DFT results

## rhombohedral B5As2Sb3 [R3m]
PBE results
average volume per atom: 17 Å³/atom